{"formula": "wurtzite ZnO", "sg": "P63mc", "case": "interstitial N, charge +1, 2 unpaired electrons", "xc": "HSE06", "remark": "from a small supercell, whose images affect the defect strongly", "on-site force constant of N (softest direction) [eV/Å²]": 1.9, "on-site force constant of N (intermediate direction) [eV/Å²]": 8.5, "on-site force constant of N (stiffest direction) [eV/Å²]": 68.1}